Computed values

| crystal | case | functional | remark | result | measured |
|---|---|---|---|---|---|
| AlGaAs$_{2}$(100) [P$\bar{4}$m2] [zincblende (110)]/AlAs(110) [F$\bar{4}$3m] heterostructure | - | r²SCAN+rVV10 with dielectric-dependent hybrid r²SCAN band edges | not checked against measurements | valence band offset (AlGaAs$_{2}$ relative to AlAs) 0.35 eV; conduction band offset (AlGaAs$_{2}$ relative to AlAs) -0.03 eV | - |
| HfSe$_{3}$(101) [P2$_{1}$/m]/InN(10$\bar{1}$0) [P6$_{3}$mc] heterostructure | - | r²SCAN+rVV10 with HSE06 band edges | - | valence band offset (HfSe$_{3}$ relative to InN) 1.63 eV; conduction band offset (HfSe$_{3}$ relative to InN) 1.78 eV | - |
| Ba$_{2}$SnO$_{4}$(001) [I4/mmm] deposited on CsPbF$_{3}$(100) [Pm$\bar{3}$m] | - | r²SCAN+rVV10 | - | W$_{sep}$ 0.68 J/m²; shortest interatomic distance across the interface 2.30 Å; dipole potential step across the interface -1.04 eV | - |
| Sr$_{0.5}$Ca$_{0.5}$SnO$_{3}$/SrZr$_{0.75}$Ti$_{0.25}$O$_{3}$ interface, pseudomorphic on Sr$_{0.5}$Ca$_{0.5}$SnO$_{3}$(001) | - | a dielectric-dependent hybrid + spin-orbit coupling | - | valence band offset (Sr$_{0.5}$Ca$_{0.5}$SnO$_{3}$ relative to SrZr$_{0.75}$Ti$_{0.25}$O$_{3}$) -0.412 eV; calculated band gap E$_{g}$ of Sr$_{0.5}$Ca$_{0.5}$SnO$_{3}$ 4.622 eV; calculated band gap E$_{g}$ of SrZr$_{0.75}$Ti$_{0.25}$O$_{3}$ 4.791 eV | - |
| Hf$_{2}$Ga$_{3}$–InGaP$_{2}$(001) interface | - | r²SCAN with HSE06 band edges | this method failed its lab check | n-SBH 0.76 eV; p-SBH 0.97 eV | - |
| TeO$_{2}$/SnS$_{2}$ bilayer | - | r²SCAN+rVV10 | - | interlayer binding energy 13.52 meV/Å^2; interlayer distance 3.123 Å; interlayer dipole step -0.03 eV | - |
| N_C at the TiC(111)/4H-SiC(0001) interface | 3.05×10¹⁴ per cm² | HSE | a lone dopant may differ; an idealized interface; the same calculation in r2SCAN failed its lab check on Si and Ge | relative energy of the dopant on a bulk-like C site in 4H-SiC, referenced to the main interface site 2.22 eV; substitutional site energy on the C site in the fourth atomic layer of 4H-SiC, relative to the main interface site 1.60 eV; ΔE (substituting for C in TiC atomic layer 2, relative to the main interface site) 0.00 eV; energy for C-site substitution in the TiC interior with respect to the main interfacial site -0.25 eV | - |
| TaAl$_{3}$–c-BN(110) interface | - | r²SCAN | - | interfacial energy per unit area (γ$_{int}$) 3.44 J/m² | - |
| Ru$_{2}$Si–GaP(110) interface | - | r²SCAN | - | interfacial energy per unit area (γ$_{int}$) 0.78 J/m² | - |
| CaTe(100) [Fm$\bar{3}$m] covered by NbIr(110) [P4/mmm] | - | r²SCAN+rVV10 with HSE06 band edges | this method failed a lab check: a barrier's change between two metals on one substrate | n-SBH 0.43 eV; p-SBH 1.59 eV | - |
| Ag$_{2}$F(10$\bar{1}$0) [P$\bar{3}$m1] deposited on Rb$_{2}$S(110) [Fm$\bar{3}$m] | - | r²SCAN+rVV10 | this method failed a lab check: work of separation | W$_{sep}$ 1.21 J/m² | - |
| PbHfO$_{3}$/LaScO$_{3}$ interface, pseudomorphic on PbHfO$_{3}$(001) | - | a dielectric-dependent hybrid + spin-orbit coupling | this method failed a lab check: barrier for electrons | conduction band offset (LaScO$_{3}$ relative to PbHfO$_{3}$) 1.793 eV | - |
| Pm-3m TmIn3(100) on I-43d Bi4Si3O12(100) | - | r²SCAN+rVV10 | this method failed a lab check: work of separation | W$_{sep}$ 2.37 J/m² | - |
| Mg–ZnSe(001) interface | - | r²SCAN with HSE06 band edges | this method failed a lab check: a barrier's change between two contacts on one III–V crystal; this method failed a lab check: a barrier's change between two nitrides or other such compounds on Si or Ge | n-SBH 0.65 eV; p-SBH 1.64 eV | Mg on ZnSe: Schottky barrier for electrons 0.7 eV (300 K) |
| HfO$_{2}$(110) [Pca2$_{1}$] deposited on Fe(110) [Im$\bar{3}$m] | - | r²SCAN+rVV10 | this method missed its lab check | static dielectric constant ε$_{⊥}$ of the film perpendicular to its plane 20.9 | - |
| Fd-3m NdMg2(110) on P4/nmm LaCuOSe(100) | - | r²SCAN+rVV10 | - | shortest interatomic distance across the interface 2.28 Å; dipole potential step across the interface 0.28 eV | - |
| LiPb(11$\bar{2}$0) [R$\bar{3}$m] deposited on LiPd(10$\bar{1}$0) [P$\bar{6}$m2] | - | r²SCAN+rVV10 | - | shortest interatomic distance across the interface 2.68 Å; junction contact potential -0.75 eV | - |
| LuRh$_{2}$(110) [Fd$\bar{3}$m] deposited on CdZnTe$_{2}$(100) [P$\bar{4}$m2] [zincblende (110)] | - | r²SCAN+rVV10 | this method failed a lab check: work of separation | W$_{sep}$ 1.89 J/m² | - |
| P-4m2 AlInP2(100) [zincblende (110)] on Cmc21 Sr2Nb2O7(010) | - | r²SCAN+rVV10 with HSE06 band edges | - | valence band offset (AlInP$_{2}$ relative to Sr$_{2}$Nb$_{2}$O$_{7}$) 3.73 eV; conduction band offset (AlInP$_{2}$ relative to Sr$_{2}$Nb$_{2}$O$_{7}$) 1.86 eV | - |
| CdSnAs$_{2}$(110) [I$\bar{4}$2d] deposited on InGaAs$_{2}$(112) [P$\bar{4}$m2] [zincblende (110)], coincidence cell 3 | - | r²SCAN+rVV10 | - | W$_{sep}$ 1.39 J/m²; shortest interatomic distance across the interface 2.44 Å; potential energy step across the interfacial dipole layer -0.01 eV | - |
| TiGa$_{3}$(101) [I4/mmm] deposited on SrPd$_{5}$(0001) [P6/mmm] | - | r²SCAN+rVV10 | - | W$_{sep}$ 4.20 J/m²; shortest interatomic distance across the interface 2.40 Å; junction contact potential -0.56 eV | - |
| V$_{3}$Si(100) [Pm$\bar{3}$n] deposited on SiC(100) [F$\bar{4}$3m] | - | r²SCAN+rVV10 | - | shortest interatomic distance across the interface 1.91 Å | - |
| TbAs(100) [Fm$\bar{3}$m] deposited on BaZrN$_{2}$(001) [P4/nmm] | - | r²SCAN+rVV10 | this method failed a lab check: work of separation | W$_{sep}$ 1.32 J/m² | - |
| InAsSb (Sb content 6.25%)/AlAsSb (Sb content 87.5%) interface, pseudomorphic on InAs(001) | - | HSE06 + spin-orbit coupling | - | conduction band offset (AlAs$_{0.125}$Sb$_{0.875}$ relative to InAs$_{0.9375}$Sb$_{0.0625}$) 1.350 eV; valence band offset (InAs$_{0.9375}$Sb$_{0.0625}$ relative to AlAs$_{0.125}$Sb$_{0.875}$) -0.065 eV; calculated band gap E$_{g}$ of InAs$_{0.9375}$Sb$_{0.0625}$ 0.212 eV; calculated band gap E$_{g}$ of AlAs$_{0.125}$Sb$_{0.875}$ 1.497 eV | - |